Computed values

At the DFT-LDA level, wurtzite AlN with Zn on 8.33% of the cation sites and Si on 8.33% of the cation sites ((0001) film at +3% biaxial strain, one quasi-random Al40Zn4Si4N48 cell) (remark: not checked against measurements) shows a longitudinal acoustic velocity along c (open circuit) of 9.78 km s⁻¹.

At the DFT-LDA level, wurtzite AlN with Be on 8.33% of the cation sites and O on 8.33% of the anion sites (relaxed lattice parameters and positions (zero stress), one Al44Be4N44O4 SQS, no configurational averaging) shows a longitudinal acoustic velocity along c (open circuit) of 10.95 km s⁻¹.